DFT results

Within HSE, an N atom (bonded to 1 H at 1.05 Å, 1 N at 1.52 Å and 2 Si at 1.92 to 1.96 Å; 1.5 Å from the defect's centre; 2.2 Å into the amorphous Si3N4 from the interface at the metal face (0001) of Al0.25Ga0.75N) at an N dangling bond (backed by two Si and one Ga) (charge +1; 1.4 Å into the amorphous Si3N4 from the interface at the metal face (0001) of Al0.25Ga0.75N) in a stack of Si3N4/Al0.25Ga0.75N (polar faces) (remark: one small model of the interface) is found to have a ground-state IAO charge of N of -0.54 e.